Within r2SCAN, Li3Ni2In3 (I-42d) is found to have a computed band gap of 0.0 eV.
Within an optimally tuned hybrid, lithium hexafluorophosphate (LiPF6) (R-3) is found to have a computed band gap of 15.3 eV.
Sr2Fe3O3S2 (Pbam) was studied in r2SCAN, where its computed band gap equals 0.8 eV.
zinc-blende cadmium selenide (F-43m) was studied in HSE06, where its computed band gap equals 1.5 eV. In the lab, it shows a band gap of 1.7 eV (sphalerite, 300 K, direct).
Within r2SCAN, BaThF6 (C2) is found to have a computed band gap of 6.8 eV.
SrAg2GeSe4 (I222) was studied in HSEsol, where its computed band gap equals 0.7 eV.
Within HSE06, RbTlSe (Pnma) is found to have a computed band gap of 2.0 eV.
Within HSE06, Cs3OI (P63/mmc) is found to have a computed band gap of 2.9 eV.
KTlTe2 (I4/mcm) was studied in PBE, where its computed band gap equals 0.1 eV.
CaCdPb (P-62m) was studied in PBE, where its computed band gap equals 0.0 eV.
Within HSE06, Li6Mg4O7 (R-3m) is found to have a computed band gap of 6.4 eV.
Within r²SCAN+U, Li3Co4O7 (Cm) is found to have a computed band gap of 2.0 eV.